DFT results

According to HSE06 on r2SCAN geometries, an O atom (bonded to 2 In and 1 Zn at 1.92 to 2.10 Å) in a-In–Ga–Zn–O with cation ratio In:Ga:Zn = 2:1:2 (melt-quench model no. 5, without defects) (remark: such values missed their lab check; a learned potential made the glass) has a nuclear quadrupole coupling constant C_Q of ¹⁷O of 5.54 MHz.

At the r²SCAN level, an O atom (neighbours Ga at 1.95 Å (which has 5 O), Ga at 2.10 Å (5 O), In at 2.14 Å (5 O), In at 2.17 Å (6 O); 2.45 Å from the defect) at an O vacancy (charge 0; the missing O was bonded to 1 In, 2 Ga and 1 Zn; nearest metals Ga at 1.5 Å, Zn at 1.7 Å, Ga at 2.3 Å, In at 2.3 Å and Ga at 3.5 Å) in amorphous In-Ga-Zn oxide (In:Ga:Zn = 1:4:1) (remark: such values missed their lab check; a learned potential made the glass) shows a nuclear quadrupole coupling constant C_Q of ¹⁷O of -2.26 MHz and an electric field gradient asymmetry parameter of 0.49.